Simulation summary

Task: estimate the LDA on r2SCAN+rVV10 geometries result for a shorted capacitor of wurtzite Al0.67Sc0.33N (0001) on Pt(111) and under Al(111) (8 cation planes thick, ordered alloy with zigzag chains of the rarer cation, fcc Pt and fcc Al strained to fit the film, abrupt single-domain model, polarized away from the top interface) (remark: not checked against measurements; an electrode reconstructed).
Answer: out-of-plane electric field in the film (negative when opposite to the polarization) 6.2 MV/cm

Q: What does RPBE//rev-vdW-DF2 give for the reaction Ir(acac)(CO)2(g) + [Al(N(CH3)2)3]2(g) → IrAl(s) + Al(N(CH3)2)2(acac)(g) + 2 HN(CH3)2(g) + 2 CH3NCH2(g) + 2 CO(g) (acac: acetylacetonate) (remark: this method missed its lab check, putting depositions too far uphill)?
A: The E$_{elec}$(products) − E$_{elec}$(reactants) is 1.05 eV, the reaction free energy at 200 °C with each gas at 1 bar is -3.24 eV, the reaction free energy at 300 °C with each gas at 1 bar is -4.05 eV and the reaction free energy at 400 °C with each gas at 1 bar is -4.86 eV.

Q: What does r2SCAN give for Mo (space group Im-3m) (in shear on (110) along [1-11], other stresses relaxed)?
A: The lowest Christoffel eigenvalue ρv² over all propagation directions at 17.5% shear strain is 11.0 GPa.

Task: estimate the LAK on r2SCAN geometries result for an O atom (bonded to 3 Zn; 2.81 Å from the defect) at an O vacancy (charge +2; the missing O was bonded to 4 Zn; nearest metals Zn at 2.1 Å, Zn at 2.5 Å, Zn at 2.6 Å, Zn at 2.7 Å and Zn at 3.7 Å) in amorphous In-Zn-O with In:Zn = 1:5 (remark: such values missed their lab check; a learned potential made the glass; includes a lasting rearrangement of the glass).
Answer: oxygen-17 quadrupolar coupling C_Q 2.36 MHz

Q: What does HSE06 ΔSCF on r2SCAN+rVV10 geometries give for an O atom (in C2H5O; bonded to C, and to 2 Hf of the surface) of reacted EtOH (split into C2H5O (on Hf) and H (on O)) on bare m-HfO$_{2}$(001) surface (coverage 0.95 per nm²) (remark: not checked against measurements; the surface is metastable, as it has a lower form; other products may be lower)?
A: The core-level O 1s binding-energy shift (relative to O bonded to H and C in gaseous EtOH) is -1.53 eV.

Task: estimate the PBEsol (partly with r2SCAN force constants) + T-matrix and Boltzmann transport result for Ru on B's site in zinc-blende BP (space group F-43m) (charge +1, no free-carrier scattering, 1e20 defects/cm³) (remark: the same calculation in r2SCAN missed its lab check on dopants that give free carriers; from a small supercell, whose images affect the defect strongly).
Answer: relative decrease in lattice thermal conductivity κ$_{L}$ at 300 K 70 % and defect-induced thermal resistivity at 300 K 4.6 m K/kW

Q: What does HSE06 on r2SCAN+rVV10 geometries give for perovskite-type SrTiO$_{3}$ with 2 Nb on the Ti sublattice and 1 vacancy on the Sr sublattice per 8 formula units (lowest arrangement found, stress-free, space group P2) (remark: not checked against measurements)?
A: The theoretical energy gap is 3.36 eV.

Task: estimate the PBEsol result for TiO$_{2}$ in its rutile form ((100) film strained 50% of the way to the lattice of RuO2, space group Pnn2) (remark: not checked against measurements).
Answer: lowest zone-centre optical mode frequency (24-atom cell, LO–TO splitting neglected) 54 cm-1 and highest zone-centre optical phonon frequency in the 24-atom cell without LO-TO splitting 805 cm-1

Q: What does PBE0-D3(BJ) give for gaseous NbF4I?
A: The shortest Nb-F bond in the coordination sphere of the central atom is 1.835 Å, the longest center-to-ligand Nb-F distance is 1.861 Å, the r(Nb-I) between the central atom and the ligand is 2.620 Å, the q$_{IAO}$ of the central Nb is 1.91 e and the q(Nb) of the central atom from Bader analysis is 2.85 e.

Task: estimate the r2SCAN result for Cl on Si's site in WSi2 (space group I4/mmm).
Answer: Ω$_{rel}$ (supercell size: 225 sites) 5.9 Å3, shortest defect–W distance 2.40 Å, distance of the Cl defect atom from the centre of its site 0.24 Å and Bader charge of the Cl defect atom -0.72 e

Q: What does LAK on r2SCAN geometries give for a Zn atom (bonded to 4 O; 2.87 Å from the defect) at interstitial H (charge -1; as H on metal; nearest metals Zn at 1.7 Å, Zn at 1.8 Å, Ga at 2.2 Å, Zn at 2.9 Å and Zn at 3.1 Å) in amorphous phase of In-Ga-Zn-O with 1:1:2 cation stoichiometry (remark: such values missed their lab check; a learned potential made the glass; usually not the lowest form at this charge; includes a lasting rearrangement of the glass; the sign means little, as η is near 1)?
A: The ⁶⁷Zn C_Q is -22.1 MHz.

Task: estimate the RPBE on r2SCAN geometries result for one impact of a neutral 25 eV He atom on clean Si(100)-p(2×2) with buckled dimers (incident along the normal, on a line that passes 1.79 Å from Si at the top and 0.84 Å from Si 1.4 Å below the top, slab at 0 K) (remark: not checked against measurements; a longer run might end differently; one trajectory, not a mean).
Answer: lasting energy change (of the relaxed slab holding the He and whatever left it, at rest, over the untouched slab and the free projectile) 2.50 eV